First-principles data

With r2SCAN+rVV10, we obtain for a surface Mo atom (bonded to 10 Mo, and to N and Si of the adsorbate; 0.1 Å above the adsorbate-free surface's top heavy atom; one of 2 alike) beside intact adsorbed SiH2(NEt2)2 on clean Mo(110) (at a coverage of 0.65/nm²) (remark: at best metastable, as a reacted form is lower) a shortest Mo–Mo bond of 2.67 Å, a max. Mo-Mo bond distance of 3.25 Å, a molybdenum–nitrogen bond distance to the adsorbate of 2.57 Å and a molybdenum–silicon bond distance to the adsorbate of 2.89 Å.